Calculated properties

formula, symmetry, case, functional, remark, result
rutile NiF2, #136, -, r2SCAN, -, net magnetic moment μ 0.00 Bohr magnetons per atom
Co2NiSi6, #164, "biaxial ε_∥ = -0.5%, (0001) plane", PBEsol, doubtful, strain energy 0.683 meV atom⁻¹
rock-salt InN, -, -, r2SCAN+SOC, -, G_VRH 109.6 GPa; E_Hill 274.7 GPa; C11 292.7 GPa; C12 132.3 GPa; C44 135.0 GPa
RuIr2NbO8, Cmm2, -, PBEsol, -, D(E) averaged from about 0.4 eV below to about 0.4 eV above E_F 0.430 states/eV per atom
ZnGa2O4 spinel, -, uniaxial strain ε = +1.2% along [111], PBE, -, theoretical min. direct gap 2.683 eV
MgCd2Te3, #156, "biaxial ε_∥ = -1%, (0001) plane", HSE06@PBE, -, theoretical energy band gap 1.91 eV
Pb2ScNbO6, #38, -, PBEsol, -, directional harmonic mean hole mass ⟨1/m_h*⟩⁻¹ 0.571 m₀
Ge2Ga2Te5, #164, -, LDA, doubtful: it includes the strain energy of another functional's geometry, ΔH_f -0.11 eV/atom